Calculated properties

Compound & Space group & System & Theory & Remark & Result \\
\hline
N on Si's site near the interface of SiO2 on Si(001) (model 2) & - & z = 0.8 Å into amorphous SiO$_{2}$, with z = 0 at interface 1 & TASK & one site in one model; shallow levels aren't counted; includes a wider rearrangement of the stack; its rebonding leaves an atom further out short of a bond; its depth differs with its charge & stable defect charge at E$_{F}$ − E$_{V}$ = 0, with E$_{V}$ that of Si 1 e; stable charge state at the Si CBM -1 e \\
Al$_{3}$InP$_{4}$ & P-43m, cubic & interstitial Pt atom, chemically ordered alloy & HSE06 hybrid DFT & a lower state may be missing; spin-orbit coupling matters here, and is left out; less sure for a partly filled d or f shell; a charge may not be stable; the host's gap may be too narrow; this method missed its lab check & charge-state transition level (2+/+) referenced to the VBM 0.08 eV; charge-state transition level (2+/+) under the CBM 2.32 eV \\
orthorhombic Hf$_{0.5}$Zr$_{0.5}$O$_{2}$ slab between the (111) surfaces of two TiN electrodes, with a further 5.6 O atoms per square nanometre & - & O vacancy (4.0 Å into the orthorhombic Hf0.5Zr0.5O2 from the electrode's outer plane that the polarization points away from; nearest its centre are Zr at 2.1 Å, Hf at 2.2 Å and Hf at 2.3 Å) in a stack & PBEsol on r²SCAN geometries & atoms' shifts narrowly missed their lab check; one small model of the interface; the oxide has a head-to-head domain wall & initial-state shift in the 3d binding energy of one zirconium atom caused by the defect centered 2.1 Å away -0.36 eV; initial-state shift in the 4f binding energy of one hafnium atom caused by the defect centered 2.2 Å away -0.12 eV; initial-state shift in the 4f binding energy of one hafnium atom caused by the defect centered 2.3 Å away -0.25 eV; initial-state shift in the 3d binding energy of one zirconium atom caused by the defect centered 2.4 Å away -0.29 eV; defect-induced initial-state O 1s binding-energy shift for one atom 2.5 Å from the defect center (lower-valued of 2 site types at that distance) 0.06 eV; defect-induced O 1s core-level binding energy shift (initial-state approximation, single atom at 2.5 Å from the defect centre, higher-valued of 2 groups there) 0.12 eV \\
Ba-doped polar orthorhombic Hf$_{0.5}$Zr$_{0.5}$O$_{2}$ (Pca2₁) with Ba on 3.12% of cation sites and charge-compensating vacancies on 1.56% of O sites & - & (111) layer, 0% biaxial strain, one quasi-random Zr$_{16}$Hf$_{15}$BaO$_{63}$ structure, lowest polarization-inversion path found with no constraint on the path, 32 formula units & r²SCAN+rVV10 & not checked against measurements & transition-state energy for polarization switching, relative to the initial polar state 49.2 meV per formula unit \\
bare monoclinic HfO2(-111) & - & F atom (in F3S; bonded to S, and to Hf of the surface; F-S 1.82 Å, F-surface Hf 2.25 Å) of reacted SF4 (split into F3S (on Hf and O) and F (on Hf)), coverage 0.76 per nm² & r²SCAN on r²SCAN+rVV10 geometries & other products may be lower & F Bader charge (ground state) -0.63 e; Bader charge of F with the core hole (hole charge included) 0.02 e; increase in the adsorbate's Bader electron population with the core hole (an overestimate of the charge transfer) 0.27 \\
hafnon (hafnium(IV) silicate) & - & vacant O site next to a F-on-O substitution, charge -2, spin 1/2, about Cs symmetry, nucleus: F with 2 Hf at 2.06 to 2.23 Å, part of the defect, 4.36 Å from the atom with the most spin & r²SCAN on HSE06 geometries & - & Voronoi atomic spin population ρ -0.001 electrons \\
clean GaN(10-10) & - & C atom (in C3H7O; bonded to 3 H and C; C-C 1.52 Å) of reacted iPrOH (split into C3H7O (on Ga) and H (on N)), adsorbate coverage of 1.01 per nm² & r²SCAN on r²SCAN+rVV10 geometries & other products may be lower & C Bader charge (ground state) 0.05 e; Bader charge of C with the core hole (hole charge included) -1.09 e; increase in the adsorbate's Bader electron population with the core hole (an overestimate of the charge transfer) 0.14 \\
N vacancy near the interface of SiO2 on Si3N4 (model 2) & - & at a depth of 4.9 Å in amorphous Si$_{3}$N$_{4}$ from interface 2, 3-fold coordinated by Si & HSE06 hybrid DFT & one site in one model; its rebonding leaves an atom further out short of a bond & net magnetic moment (spin only) in charge state +3 0.00 μ_B; closest Si–Si distance across the vacancy at charge +3 2.90 Å \\
diamond (carbon) & - & substitutional I dopant & r2SCAN meta-GGA & the spin is unsure & unpaired electron count at charge +3 0.0; unpaired electron count at charge +2 1; unpaired electron count at charge +1 0.0; unpaired electron count at charge 0 1; unpaired electron count at charge -2 1 \\
Ru & P63/mmc & Ti-B pair (Ti on Ru's site and interstitial B), 96-site supercell, 3.57 Å apart, sharing 2 host neighbours, B beside 6 Ru & r2SCAN meta-GGA & - & V$_{rel}$(pair) − ΣV_rel(isolated defects) 0.0 Å3; maximum displacement d$_{max}$ of the host atoms 0.13 Å; QTAIM atomic charge q(Ti) 1.43 e; nearest Ti–Ru separation 2.64 Å; off-centre shift of titanium relative to its lattice site 0.02 Å; QTAIM atomic charge q(B) -0.05 e \\
zinc blende ZnO co-doped with 25% Li and 25% Ga on the cation sites & - & fully relaxed, single Zn$_{24}$Li$_{12}$Ga$_{12}$O$_{48}$ SQS & DFT (PBEsol) & not checked against measurements & ΔE vs. wurtzite (B4) 12.7 meV per formula unit \\
P_Se in free-standing monolayer 2H-WSe$_{2}$ under 2% biaxial compressive strain & - & - & rev-vdW-DF2 & depends on the cell's size; a carrier spreads over the cell; a lower bound, as the guest's own compounds aren't counted; not checked against measurements & charge-neutral formation energy, W-rich limit, P from black phosphorus 0.58 eV; charge-neutral formation energy, Se-rich limit, P from black phosphorus 1.30 eV \\